First-principles data

At the B2GP-PLYP-D3(BJ)//ωB97X-D3(BJ) level, the fragmentation of an isolated ZrO(OH)₂ molecule into ZrO(OH)⁻ and OH upon electron attachment (remark: not checked against measurements) shows a thermodynamic threshold (T = 0 K) of 4.03 eV.

According to GGA-PBEsol, a single W adatom on Ru(0001), with a quarter layer of O in hcp hollows (2×2) (with any surface reaction taken into account) (remark: the same calculation in r2SCAN+rVV10 missed its lab check; it reacts with the surface, and a lower structure may well be missing) has an energy gain on adsorption of an isolated atom, E(slab) + E(free atom) − E(adatom/slab) of 8.37 eV.

At the HSE06-D3(BJ)//r²SCAN+rVV10 level, the reaction BH2* + H* → BH* + H2(g) (elimination from an adsorbed fragment; the group's H leaves with the other site's H) at the two atoms of one dimer (Ge-BH2 and Ge-H) on otherwise H-saturated Si(001)(2×1) (surface supercell of 2.36 nm²) (remark: not checked against measurements; other bonds change too; the surface rearranged as it relaxed) shows a desorption energy of the volatile product of 0.05 eV.

According to transition-state theory on ωB97M-V//r²SCAN+rVV10, bis(cyclopentadienyl)ruthenium adsorbed on a full inhibitor layer of bis(dimethylamino)dimethylsilane (bound by SiMe2(NMe2)2 + H* → SiC4H12N* + C2H7N; 2.1 per nm²), less one molecule per cell, on non-crystalline SiO₂ with 4.1 surface OH groups per square nanometer (1.45 nm² slab cell, gas phase at 10 Pa) (remark: not checked against measurements; one patch of a glass that a learned potential made; the reference layer relaxed to a lower form; the slab has a lower form; with estimated vibrations) has a lg θeq for molecular adsorption at 250 °C, with no reactions considered of -5.4.

According to PBE0-D3(BJ)/SMD//B3LYP-D4 with no outer waters, the reaction [HfF(OH)₅]²⁻ + HF ⇌ [HfF₂(OH)₄]²⁻ + H₂O in aqueous solution (remark: not checked against measurements, and ωB97M-V/SMD's mean absolute error on binding constants is 8.1 log units) has a log10(Keq) at T = 25 °C of 13.5.

At the HISS level, a platinum substitutional on silicon in β-trisilicon tetranitride (spin state with total moment 0 μB for defect charge -2 and 1 μB for defect charge -3) (remark: the spin is unsure; such values missed their lab check) shows an E(q = -2, Req of q = -3) − E(q = -2, Req of q = -2) of 1.32 eV, a SHR in charge state -2, from the geometry of charge state -3 of 40, a ħω_eff, charge state q = -2, along the -2/-3 configuration coordinate of 29 meV, an E(q = -3, Req of q = -2) − E(q = -3, Req of q = -3) of 1.12 eV, a SHR in charge state -3, from the geometry of charge state -2 of 26 and a ħω_eff, charge state q = -3, along the -2/-3 configuration coordinate of 38 meV.

At the scalar-relativistic PBE0 level, the Sr–W pair (neutral atoms, isolated) (pair energy minus the sum of the isolated-atom energies, lowest state found) (remark: not checked against measurements; lacks spin-orbit coupling, which matters here) shows a potential energy of interaction with the atoms 1.1 Å apart of 144.4 eV, a potential energy of interaction with the atoms 1.2 Å apart of 93.29 eV, a potential energy of interaction with the atoms 1.3 Å apart of 61.08 eV, a potential energy of interaction with the atoms 1.4 Å apart of 39.93 eV, a potential energy of interaction with the atoms 1.5 Å apart of 25.66 eV and a potential energy of interaction with the atoms 1.6 Å apart of 16.37 eV.

At the rev-vdW-DF2 level, SiH(NMe2)3 adsorbed on bare Pt(111) (coverage 0.94 × 10¹⁴ cm⁻², molecular state) (remark: the same calculation in r2SCAN+rVV10 missed its lab check; at best metastable, as a reacted form is lower in r2SCAN+rVV10) shows an adsorption energy (negative if bound) of -1.71 eV.

At the ωB97M-V//ωB97X-D3(BJ) level, the gas-phase dissociation As(tBu)Cl2 → As(tBu)Cl + Cl (remark: not checked against measurements) shows a dissociation energy at 0 K of 3.36 eV.

At the HISS level, C on O's site in monoclinic HfO2 [P21/c] (on the O site with 3 Hf neighbours at a mean 2.08 Å, net spin 0 μB at charge +6 and 1 μB at charge +5) (remark: it has rearranged away from the named sites; one charge is never the lowest (negative U); an unsure charge correction; such values missed their lab check) shows an E(q = +6, Req of q = +5) − E(q = +6, Req of q = +6) of 2.34 eV, a SHR in charge state +6, from the geometry of charge state +5 of 56, a ħω_eff, charge state q = +6, along the +6/+5 configuration coordinate of 39 meV, an E(q = +5, Req of q = +6) − E(q = +5, Req of q = +5) of 1.85 eV, a SHR in charge state +5, from the geometry of charge state +6 of 40 and a ħω_eff, charge state q = +5, along the +6/+5 configuration coordinate of 43 meV.

According to PBEsol on HSE06 geometries, interstitial C (charge 0; spin moment 2 μB; 6.4 Å into the 4H-SiC from the interface; nearest its centre are C at 0.0 Å, C at 1.4 Å and Si at 1.8 Å) in a stack of SiO₂/4H-SiC(112̄0) stack (remark: atoms' shifts narrowly missed their lab check; one small model of the interface) has a change in initial-state Si 2p binding energy caused by the defect at one atom 3.1 Å from its centre of 0.05 eV, an average initial-state C 1s BE shift due to the defect for 4 atoms 3.1 Å from its center of 0.23 eV and a change in initial-state Si 2p binding energy caused by the defect at one atom 3.4 Å from its centre of 0.09 eV.

At the RPBE//rev-vdW-DF2 level, SiClN(CH₃)₂* dissociation to SiN(CH₃)₂* + Cl* on Si-terminated RhSi(011), a MnP-type structure indexed with b < a < c (remark: no saddle, as the path falls straight to the products; the top lies below the separated reactants or products) shows a barrier along the proposed path, relative to the adsorbed reactant of 0.09 eV.